DFT results

With r²SCAN+D3(BJ), we obtain for LaFCl2 in P63/mmc an E_f of -3.4 eV per atom.
With DFT (PBEsol), we obtain for CaSiN2 in I-42d an E_f of -1.4 eV per atom.
With r²SCAN+rVV10, we obtain for Ti2Ru in #164 an E_f of -0.5 eV per atom.
Calculations on Ba2LaVO6 in #225 with r2SCAN meta-GGA yield an E_f of -3.1 eV per atom.
With DFT-LDA, we obtain for NbHfS4 in #187 (remark: doubtful: it includes the strain energy of another functional's geometry) an E_f of -1.3 eV per atom.
With MACE-MPA-0 (machine-learned potential), we obtain for V4MoAl in #123 an E_f of -0.1 eV per atom.
Calculations on AgCuS in #63 with DFT (PBEsol) yield an E_f of -0.1 eV per atom.
With MACE-MPA-0 (machine-learned potential), we obtain for Rb2NaLiZn2O4 in #8 an E_f of -1.5 eV per atom.
With BLYP, we obtain for Pb2SnS3 in #71 an E_f of -0.5 eV per atom.
Calculations on ordered Sn0.5Ge0.5Se2 in #12 with BEEF-vdW yield an E_f of -0.2 eV per atom.
Calculations on BaLaNi2As2 in #164 with mBEEF (remark: doubtful: it includes the strain energy of another functional's geometry) yield an E_f of -1.0 eV per atom.
With r²SCAN+rVV10, we obtain for Pb2HgZnTe4 in Pmm2 (remark: doubtful: it relaxed to a cell whose proportions differ from the given one's by over 8%) an E_f of -0.2 eV per atom.
Experimentally, La2Te3 (I-43d) has a formation enthalpy of -784.9 kJ/mol. With AM05, we obtain for La2Te3 in #167 (remark: doubtful: it includes the strain energy of another functional's geometry) an E_f of -1.4 eV per atom.
With DFT (PBEsol), we obtain for CaCdSe2 in #123 an E_f of -1.2 eV per atom.
With PET-OMat-S (machine-learned potential), we obtain for Au2Ga2Se3Te in #5 an E_f of -0.3 eV per atom.
With DFT-LDA, we obtain for TlCdInI3Br3 in #1 (remark: doubtful: it relaxed to a cell whose proportions differ from the given one's by over 8%) an E_f of -1.2 eV per atom.
Calculations on SrCaAgSb in #216 with PET-OMAD-S (machine-learned potential) yield an E_f of -0.7 eV per atom.
With r2SCAN meta-GGA, we obtain for AgAlS2 in #156 an E_f of -0.9 eV per atom.
With HSE06 hybrid DFT, we obtain for Ta3Ru in #63 an E_f of -0.3 eV per atom.
Calculations on K2InBiBr6 in R3 with DFT (PBEsol) yield an E_f of -1.3 eV per atom.
With HSE06 hybrid DFT, we obtain for Ca2Cu2Ge2C in #12 an E_f of 0.0 eV per atom.
With HSE06 hybrid DFT, we obtain for ScHfRh2 in #225 an E_f of -1.1 eV per atom.
Calculations on LuScSi2O7 in C2 with r2SCAN meta-GGA yield an E_f of -3.5 eV per atom.
Calculations on Hg4SSe2Te in #38 with DFT (PBEsol) yield an E_f of -0.2 eV per atom.
Calculations on TaS2H in R3m with r²SCAN+D3(BJ) yield an E_f of -1.1 eV per atom.
Calculations on NbSnSSe3 in #156 with rVV10 yield an E_f of -0.5 eV per atom.
Calculations on Sn2Pb2SSe3 in R3m with HSE06 hybrid DFT yield an E_f of -0.5 eV per atom.
Calculations on Y2ZnGa3 in #156 with HSE06 hybrid DFT (remark: doubtful: it includes the strain energy of another functional's geometry) yield an E_f of -0.7 eV per atom.
Calculations on CsRbLi2HfSe4 in #3 with r2SCAN meta-GGA yield an E_f of -1.5 eV per atom.
Calculations on CsIF in #139 with HSE06 hybrid DFT yield an E_f of -1.9 eV per atom.
Calculations on ordered TaSi0.5Ge0.5 in #38 with HSE06 hybrid DFT (remark: doubtful: it includes the strain energy of another functional's geometry) yield an E_f of -0.3 eV per atom.
With RPA@r²SCAN, we obtain for NbCu in #123 an E_f of 0.1 eV per atom.